Simulation summary

Crystal & Functional & Remark & Energy barrier for migration of the pair formed by Si on an Al site and an Al vacancy [eV] \\
\hline
Si migration in bulk fcc Al & RPBE & the same calculation in r2SCAN missed its lab check & 0.52 \\